{"compound": "GeHCl2F", "space_group": "#14", "method": "r2SCAN+D4", "average volume per atom [Å3/atom]": 21.3}